tantala in I4/mmm, no. 139, pressure: 5 GPa
functional: PBEsol
volumetric change: -3.156 %

GeSb2Se4 in I-4m2, no. 119, pressure: 0.5 GPa
functional: PBEsol
volumetric change: -0.848 %

Cd3B2Pb3C2 in P-6m2, at 8 GPa
functional: PBE
volumetric change: -9.318 %

Zn2Al2O5 in P6_3/mmc, no. 194, pressure: 4 GPa
functional: PBEsol
volumetric change: -2.039 %

PbSnPBi in R3m, no. 160, pressure: 3 GPa
functional: PBE
volumetric change: -10.60 %

BaScIr6Si4 in P6/mmm, no. 191, pressure: 6 GPa
functional: PBEsol
volumetric change: -2.742 %

Ag2Ni3SbO8 in R-3m, no. 166, pressure: 8 GPa
functional: PBEsol
volumetric change: -4.596 %

Sr2HfRuO6 in P4/mmm, at 5 GPa
functional: PBE
volumetric change: -2.779 %